First-principles data

DFT (PBEsol) predicts that PNO (No. 81) has a ΔE (vs. I212121 phase) of 100.2 meV atom⁻¹.